Calculated properties

Within r²SCAN, the full-Heusler Co2MnSb (111) surface (terminated by half a layer of Mn, with Co beneath) is found to have an E_vac − EF of 3.7 eV.

Within r²SCAN, a substitutionally disordered alloy of Ti3Al0.75In0.25C in #221 is found to have a formation enthalpy of -0.7 eV atom⁻¹.

Within r2SCAN+rVV10 with HSE06 band edges, W on Mo's site in WMoS4 in Amm2 (in the growth that favours it most) is found to have a defect formation energy of the 0 charge state for EF at the valence band edge of 0.04 eV.

the Ba2Sc2(B2O5)(BO3)2 (001) surface in #15 (terminated by half a layer of Sc2O2, with O beneath) was studied in r²SCAN, where its mean surface energy γ equals 0.98 J/m², its occupied surface-state energy relative to the VBM equals 0.28 eV and its directionally averaged mean tensile surface stress f equals 0.0 N/m.

the V3Co20B6 (100) surface in #225 (B-terminated, with 2 V and 4 Co beneath) was studied in r²SCAN, where its E_vac − EF equals 4.2 eV.

Within r2SCAN with HSE06 band edges, a V_Sc center in SrSc2F8 in #12 (remark: further charges may be stable) is found to have a ZPL energy for electron capture by the -2 charge state of 4.72 eV, a reorganisation energy λ for electron capture by a centre of charge -2 of 2.39 eV, an average phonon energy for electron capture in charge state -2 of 42 meV, a lower-bound Huang-Rhys factor for capture of an electron by the defect with charge -2 of 56.9, a classical energy barrier to non-radiative electron capture by the defect in charge state -2 of 0.57 eV and a luminescence band maximum for radiative capture of an electron by the defect with charge -2 of 2.33 eV.

The (100) surface of CaFeTi2O6 in P42/nmc (ending in 3 O over O, from the bulk band edges) was studied in r2SCAN+U, where its E_vac − E_VBM equals 5.4 eV.

Within HSE, an Y_Ba center in B1 barium selenide is found to have a (+1/0) defect level above the top of the valence band of 2.77 eV and a (+1/0) defect level below the bottom of the conduction band of 0.04 eV.

A H_i center in Cu2HgGeTe2Se2 in #5 (defect formation energy minimized over growth conditions) was studied in r2SCAN+rVV10 with HSE06 band edges, where its defect formation energy of the +1 charge state for EF at the valence band edge equals 1.27 eV, its defect formation energy of the 0 charge state for EF at the valence band edge equals 1.69 eV and its defect formation energy of the -1 charge state for EF at the valence band edge equals 2.53 eV.

Within r²SCAN, the B-vanadium pentoxide (111) surface (O-terminated, with O and O beneath) is found to have a directionally averaged tensile surface stress of 0.3 N/m.

A V_Ca center in Ca2Al2Hf2O9 in #60 was studied in r2SCAN with HSE06 band edges, where its number of singly occupied orbitals in the -1 charge state equals 1 and its number of singly occupied orbitals in the -2 charge state equals 0.00.

The (100) surface of Sr2PtIrO6 in C2/m (ending in Sr over O, from the bulk band edges) was studied in r²SCAN, where its EA equals 1.6 eV.

Within r2SCAN+rVV10 with HSE06 band edges, an O_As center in InAl2As3 in #9 (4a position with (x, y, z) = (0.14, 0.09, 0.39)) is found to have a ZPL energy for electron capture by the +1 charge state of 1.06 eV, a reorganisation energy λ for electron capture by a centre of charge +1 of 0.53 eV, an average phonon energy for electron capture in charge state +1 of 18 meV, a lower-bound Huang-Rhys factor for capture of an electron by the defect with charge +1 of 29.4, a classical energy barrier to non-radiative electron capture by the defect in charge state +1 of 0.13 eV and a luminescence band maximum for radiative capture of an electron by the defect with charge +1 of 0.52 eV.

Within r²SCAN, the ordered GaAs0.875P0.125 (100) surface in #216 (terminated by half a layer of Ga, with 4 As beneath, from the bulk band edges) is found to have an E_vac − E_VBM of 4.8 eV.

Within r2SCAN+U on a learned potential's paths, vacancy-mediated O self-diffusion in Ruddlesden-Popper dicalcium manganate in #142 (ion charge: -2, path: the easiest that leads in all three directions) is found to have an activation energy for migration in all three dimensions of 1.54 eV.

Within HSE, the ordered CdGeAs0.5P1.5 (001) surface in #5 (terminated by half a layer of As, with Cd beneath, from the bulk band edges) is found to have an E_vac − E_VBM of 4.9 eV.